Simulation summary

crystal, space group, functional, result
triclinic Li7O6Sb, P1, DFT-r2SCAN, minimum Li–O interatomic distance 1.82 Å; minimum Sb–O interatomic distance 1.99 Å
orthorhombic In5Mg6Pd, Cmmm, DFT-r2SCAN, minimum Mg–In interatomic distance 2.91 Å; minimum Mg–Pd interatomic distance 2.93 Å; nearest-neighbour spacing d(In–In) 3.10 Å
monoclinic LiMoO4Rb, Cc, DFT-r2SCAN, minimum Mo–O interatomic distance 1.77 Å; minimum Li–O interatomic distance 1.90 Å; minimum Rb–O interatomic distance 2.92 Å
monoclinic CuScSnTe3, C2/m, r2SCAN+rVV10, minimum Cu–Te interatomic distance 2.57 Å; minimum Sc–Te interatomic distance 2.89 Å; minimum Sn–Te interatomic distance 3.12 Å
tetragonal Au3CuLa2Zn4, P-4m2, DFT-r2SCAN, minimum Au–Zn interatomic distance 2.52 Å; minimum Cu–Zn interatomic distance 2.52 Å; minimum La–Au interatomic distance 3.35 Å
triclinic BaCuO5Ru, P-1, DFT-r2SCAN, minimum Cu–O interatomic distance 1.84 Å; minimum Ru–O interatomic distance 1.86 Å; minimum Ba–O interatomic distance 2.66 Å
rhombohedral AcCl6In2Rb, R3, r2SCAN+rVV10, minimum Ac–Cl interatomic distance 2.88 Å; minimum In–Cl interatomic distance 2.92 Å; minimum Rb–Cl interatomic distance 3.18 Å
tetragonal Li2Nb4O13Sr2, I4/mmm, DFT-r2SCAN, minimum Nb–O interatomic distance 1.87 Å; minimum Li–O interatomic distance 2.05 Å; minimum Sr–O interatomic distance 2.70 Å
monoclinic Ag4Ba5Sr, C2/m, DFT-r2SCAN, minimum Sr–Ag interatomic distance 3.42 Å; minimum Ba–Ag interatomic distance 3.43 Å
triclinic Cr2MnO6V, P1, r2SCAN+U, minimum V–O interatomic distance 1.83 Å; minimum Cr–O interatomic distance 1.95 Å; minimum Mn–O interatomic distance 2.03 Å
orthorhombic Au3MgZn2, Cmmm, DFT-r2SCAN, minimum Au–Zn interatomic distance 2.68 Å; minimum Mg–Au interatomic distance 2.78 Å
Hf2AuB2, Cmmm, DFT-r2SCAN, nearest-neighbour spacing d(B–B) 1.74 Å; minimum Hf–B interatomic distance 2.44 Å; minimum Au–B interatomic distance 2.83 Å